When hexagonal antiperovskite Ba3SbN [P63/mmc] is calculated with r²SCAN, the net spin moment is 0.0 μ_B/atom.
When CoP4 [P21/c] is calculated with r²SCAN, the net spin moment is 0.0 μ_B/atom.
When Gd2O2Se [P-3m1] is calculated with GGA-PBE, the net spin moment is 0.0 μ_B/atom.
When Ag2CrO2 [P-3m1] is calculated with r²SCAN, the net spin moment is 0.6 μ_B/atom.